Simulation summary

3C-SiC (F-43m), Zn on Si's site, 3C polytype, charge +1, spin 3/2, about Td symmetry, nucleus: Si with 4 C at 1.88 to 1.89 Å, 4.64 Å from the atom with the most spin, mean of 12 alike by DD-PBE0 on HSE06 geometries (remark: the isotropic part lacks core polarization) => Fermi-contact hyperfine coupling a for silicon-29 0.43 MHz, silicon-29 dipolar hyperfine coupling constant (A∥ − A_iso)/2 -0.39 MHz
Si, S substitutional paired with a Ge substitutional, charge +1, spin 1/2, about C3v symmetry, nucleus: Si with 4 Si at 2.35 to 2.36 Å, 5.76 Å from the atom with the most spin, mean of 3 alike by PBEsol on HSE06 geometries (remark: the isotropic part lacks core polarization) => Fermi-contact hyperfine coupling a for silicon-29 -24.5 MHz, silicon-29 dipolar hyperfine coupling constant (A∥ − A_iso)/2 -1.13 MHz